{"compound": "La2GeI2", "space_group": "R-3m", "method": "r2SCAN", "net spin moment [μB per atom]": 0.00}
{"compound": "trigonal ZrSnCl6", "space_group": "P31c", "method": "r2SCAN", "theoretical density [g/cm^3]": 2.82, "energy relative to competing phases [meV atom⁻¹]": -7, "cohesive energy of the solid [eV atom⁻¹]": 3.84}
{"compound": "LiAgAl2S4", "space_group": "Pc", "method": "PET-MAD, harmonic (on a structure that the potential relaxed and DFT didn't)", "lowest Γ-point optical phonon frequency from a machine-learned potential (negative if imaginary) [cm⁻¹]": 43, "highest Γ-point phonon frequency without LO-TO splitting (machine-learning potential) [cm⁻¹]": 460, "minimum phonon frequency over cell-doubling q-points with a machine-learned interatomic potential (negative values denote imaginary frequencies) [cm⁻¹]": 41, "frequency of the most unstable phonon mode with a machine-learned interatomic potential (negative, or 0 if all modes are stable) [cm⁻¹]": 0, "maximum phonon frequency (machine-learning potential) [cm⁻¹]": 493, "MLIP-predicted mean phonon wavenumber [cm⁻¹]": 255}
{"compound": "trigonal CoCrO4H2", "space_group": "P-3m1", "method": "r2SCAN+rVV10", "net spin moment [μB per atom]": 0.00}
{"compound": "ScCo2Zn", "space_group": "Fm-3m", "method": "r2SCAN", "V/N [Å³ per atom]": 13.4}
{"compound": "Hf3Ni3Sb4", "space_group": "Cm", "method": "r2SCAN+rVV10", "calculated energy band gap [eV]": 0.07}
{"compound": "rhombohedral CaAu2Al", "space_group": "R-3m", "method": "r2SCAN", "net spin moment [μB per atom]": 0.00}
{"compound": "triclinic PNH2Br3", "space_group": "P-1", "method": "r2SCAN+D4", "lowest zone-center optical phonon frequency [cm⁻¹]": -54, "max. Gamma-point phonon frequency (incl. LO/TO splitting) [cm⁻¹]": 3454}
{"compound": "monoclinic RbGdSiS4", "space_group": "P21", "method": "r2SCAN+rVV10", "formation energy per atom [eV atom⁻¹]": -1.66}
{"compound": "TiTa", "space_group": "Pm-3m", "method": "PBE", "V/N [Å³ per atom]": 17.5}
{"compound": "monoclinic RbBS3", "space_group": "P21/c", "method": "r2SCAN", "calculated direct gap E_g^dir [eV]": 2.78}
{"compound": "tetragonal K2BaSbH", "space_group": "P4/mbm", "method": "HSEsol", "calculated direct gap E_g^dir [eV]": 1.17, "calculated band gap with SOC [eV]": 0.87, "theoretical density [g/cm^3]": 3.66, "energy relative to competing phases [meV atom⁻¹]": 17}
{"compound": "LiBiS2", "space_group": "I41/amd", "method": "HSE06", "net spin moment [μB per atom]": 0.00}
{"compound": "tetragonal LiCoAlH5", "space_group": "P4/nmm", "method": "PBE", "calculated energy band gap [eV]": 0.00}
{"compound": "orthorhombic Ca2CoO4", "space_group": "Pnma", "method": "r2SCAN+U", "net spin moment [μB per atom]": 0.00}
{"compound": "tetragonal BaLaO2Br", "space_group": "I41/amd", "method": "r2SCAN+D3", "formation energy per atom [eV atom⁻¹]": -3.19}
{"compound": "orthorhombic Tl2VOF5", "space_group": "Imm2", "method": "r2SCAN+rVV10", "net spin moment [μB per atom]": 0.00}
{"compound": "orthorhombic ThVS3", "space_group": "Pnma", "method": "r2SCAN", "largest atom-resolved magnetic moment [μ_B]": 2.20, "saturation magnetic polarisation J_s [T]": 0.00, "min(E_non-FM) − E_FM [meV per magnetic atom]": -24}
{"compound": "trigonal Mn2F3", "space_group": "P-31m", "method": "r2SCAN+U", "theoretical density [g/cm^3]": 3.00, "energy relative to competing phases [meV atom⁻¹]": 204}
{"compound": "triclinic Th2BrCl7", "space_group": "P1", "method": "HSE06", "calculated energy band gap [eV]": 5.12}
{"compound": "tetragonal BaAu2Ge2", "space_group": "I4/mmm", "method": "r2SCAN", "formation energy per atom [eV atom⁻¹]": -0.52}
{"compound": "KNaO", "space_group": "P-1", "method": "r2SCAN", "calculated energy band gap [eV]": 2.09}
{"compound": "Cr3O4(OH)2", "space_group": "Cm", "method": "r2SCAN+U", "net spin moment [μB per atom]": 0.73}
{"compound": "rhombohedral TlMoCl6", "space_group": "R-3m", "method": "r2SCAN+U+rVV10", "remark": "the magnetic order is undecided", "largest atom-resolved magnetic moment [μ_B]": 0.79, "saturation magnetic polarisation J_s [T]": 0.06, "min(E_non-FM) − E_FM [meV per magnetic atom]": 1}